Simulation summary

clean α-Al2O3(0001), surface Al atom (bonded to 3 O, and to N of the adsorbate; 0.3 Å above the adsorbate-free surface's top heavy atom) beside intact adsorbed SiH2(NMe2)2, surface concentration Γ = 0.73 nm⁻²
functional: HSE06 ΔSCF on r²SCAN+rVV10 geometries
remark: its lab check passed, but had no case like this; partly dissociated, with a bond stretched by over 18%; a bond of the surface opens
core-level Al 2p3/2 binding-energy shift (relative to the substrate's own line): -0.82 eV

clean AlN(10-10) surface, surface Al atom (bonded to 4 N; level with the adsorbate-free surface's top heavy atom) beside reacted F2 (split into 2 × F (on Al)), surface concentration Γ = 1.08 nm⁻²
functional: HSE06 ΔSCF on r²SCAN+rVV10 geometries
remark: its lab check passed, but had no case like this; other products may be lower
core-level Al 2p3/2 binding-energy shift (relative to the substrate's own line): 0.35 eV